one additional H atom incorporated in an amorphous Ti60Ni40 matrix, in one cell, at the highest saddle of the easiest endless path, with nearby atoms Ni 1.63, Ni 1.65, Ti 1.93, Ti 2.22, Ti 2.32 Å away by r²SCAN (remark: a learned potential made the glass) => imaginary vibrational frequency of H in the fixed host (lowest of three modes) 377 cm⁻¹, H vibrational frequency (host atoms fixed, middle of three modes) 1065 cm^-1, wavenumber of the highest of three localised hydrogen modes in a rigid host 1521 cm^-1
polar dissociation of an isolated SiHF2 molecule to SiHF⁺ and F⁻ by electron impact by r2SCAN-D4//ωB97X-D3(BJ) (remark: not checked against measurements) => thermochemical onset at 0 K 11.42 eV
otherwise H-saturated Ge(110), reaction SiH2I2(g) → SiH2I* + I* (dissociative adsorption) at two bonded surface atoms (bare Ge and bare Ge), surface supercell of 1.36 nm² by rev-vdW-DF2//r2SCAN+rVV10 (remark: not checked against measurements) => energy of adsorption before reaction, with negative values for bound states -0.48 eV, ΔE_rxn from the separated reactants to the product -1.71 eV
gas-phase reaction Ag(hfac)(PMe3) → Ag(hfac) + PMe3, hfac: hexafluoroacetylacetonato by CCSD(T)//PBE0-D3(BJ) (remark: not checked against measurements) => bond dissociation energy at 298 K (as an enthalpy) 170.2 kJ/mol
the reaction AlI2* + CoCl2* → AlClI2* + CoCl* on Al/Co-terminated CoAl(110) by rev-vdW-DF2 (remark: this method puts whole depositions too far uphill; a bond is so stretched that an adsorbate may be little more than its pieces; an adsorbate has partly split; the program warned about an electronic state) => ΔrE for separately adsorbed species -0.73 eV
oxygen vacancy near the a-HfO2/a-InGa3Zn2O8 interface, 0.9 Å into the amorphous HfO2 from interface 2, total charge +1, reaction: H in the O vacancy → the vacancy + H on a nearby anion by r²SCAN (remark: one path at one site in one model; the products have a lower arrangement; only H's modes are counted; not checked against measurements) => ΔZPE of the forward barrier for H -0.055 eV, zero-point vibrational energy (ZPVE) correction to the forward barrier height, deuterium case -0.039 eV, change in reverse barrier height due to zero-point energy, H case -0.124 eV, zero-point correction to the reverse barrier with deuterium -0.088 eV, zero-point energy correction to the reaction energy, with hydrogen 0.070 eV, zero-point energy correction to the reaction energy, with deuterium 0.049 eV
V_O + S near the interface of a-Al2O3 on a-InGa3Zn2O8, at a depth of 0.7 Å in amorphous Al2O3 from interface 1 by HISS (remark: one site in one model; a lower structure may be missing; not checked against measurements) => energy released on binding a free S atom, with the Fermi level at the conduction-band minimum of amorphous InGa3Zn2O8 3.80 eV
one Ta atom on free-standing monolayer GaS with one S vacancy in the upper face by r2SCAN+rVV10 (remark: this method missed its lab check; the top is a crossing of two electronic states) => ETS (through-sheet penetration, free atom = 0) -2.31 eV, transition-state energy for passing through the sheet, relative to bulk Ta 5.99 eV, saddle-point energy for permeation through the sheet, relative to an adatom on the pristine sheet 0.43 eV